DFT results

monoclinic Ca2CeThAs4 (P2/m)
functional: r²SCAN+rVV10
first-order pressure coefficient of the electronic gap: 9.2 meV/GPa
calculated derivative of the band gap with respect to ln V: -0.61 eV
calculated derivative of the smallest direct gap with respect to ln V: -1.06 eV
bulk modulus: 66.2 GPa

tetragonal AgIn4AlTe8 (P-42m)
functional: r²SCAN+rVV10
first-order pressure coefficient of the electronic gap: 75.7 meV/GPa
calculated derivative of the band gap with respect to ln V: -2.25 eV
calculated derivative of the smallest direct gap with respect to ln V: -1.33 eV
bulk modulus: 29.7 GPa

triclinic C11H12FIN4O3 (P1)
functional: r²SCAN+rVV10
first-order pressure coefficient of the electronic gap: -124 meV/GPa
calculated derivative of the band gap with respect to ln V: 1.54 eV
calculated derivative of the smallest direct gap with respect to ln V: 1.38 eV
bulk modulus: 12.4 GPa

monoclinic C12H15NO5 (P2_1)
functional: r²SCAN+rVV10
first-order pressure coefficient of the electronic gap: -125 meV/GPa
calculated derivative of the band gap with respect to ln V: 1.74 eV
calculated derivative of the smallest direct gap with respect to ln V: 1.72 eV
bulk modulus: 13.9 GPa